| formula | symmetry | system | method | remark | result |
|---|---|---|---|---|---|
| La3SnO | Pm-3m | -1.6% (001) biaxial strain | LDA | - | electronic DOS in a window of about ±0.2 eV centered on the Fermi energy 0.894 states/eV per atom; strain energy 6.670 meV atom⁻¹; mean in-plane stress (negative in compression) -2.735 GPa |
| SrRhZn | Imma | - | revTPSS | - | electronic DOS in a window of about ±0.2 eV centered on the Fermi energy 0.473 states/eV per atom |
| Ta2AuSi | P4/mmm | - | HSE | - | electronic DOS in a window of about ±0.2 eV centered on the Fermi energy 0.378 states/eV per atom; Fermi velocity averaged over the Fermi surface 5.455 10⁵ m/s |
| ZrNbMoP3 | R3 | on the lattice of TaNbMoP3 | HSE | - | electronic DOS in a window of about ±0.2 eV centered on the Fermi energy 0.106 states/eV per atom |
| BaMg2Au2 | I4/mmm | - | BEEF-vdW | - | electronic DOS in a window of about ±0.2 eV centered on the Fermi energy 0.453 states/eV per atom |
| In2Au2Sn | P-3m1 | - | HISS+SOC | doubtful | electronic DOS in a window of about ±0.2 eV centered on the Fermi energy 0.322 states/eV per atom |
| ZrNbMo4 | P-3m1 | - | r2SCAN+rVV10 | - | electronic DOS in a window of about ±0.2 eV centered on the Fermi energy 0.647 states/eV per atom |
| Ta4W | R-3m | uniaxial strain ε = -1.5% along [11-20] | HSE | - | electronic DOS in a window of about ±0.2 eV centered on the Fermi energy 0.843 states/eV per atom; strain energy 2.864 meV atom⁻¹; longitudinal stress in uniaxial tension (+) or compression (−) -3.295 GPa |
| Mg2ScZrAu2Cu2 | P-4m2 | - | GGA-PBEsol | - | electronic DOS in a window of about ±0.2 eV centered on the Fermi energy 0.584 states/eV per atom; VRH shear modulus G 37.15 GPa; Hill Young's modulus EH 100.0 GPa; second-order elastic constant C11 178.3 GPa; second-order elastic constant C12 50.49 GPa; second-order elastic constant C13 93.72 GPa |
| InGa2AsBi2 | I-4m2 | - | WC | - | electronic DOS in a window of about ±0.2 eV centered on the Fermi energy 0.124 states/eV per atom |
| Ge3Pb5 | P-43m | - | HSE | - | electronic DOS in a window of about ±0.2 eV centered on the Fermi energy 0.152 states/eV per atom |
| CaYPt2 | Fm-3m | - | r2SCAN+SOC | - | electronic DOS in a window of about ±0.2 eV centered on the Fermi energy 0.423 states/eV per atom; Fermi velocity averaged over the Fermi surface 7.956 10⁵ m/s |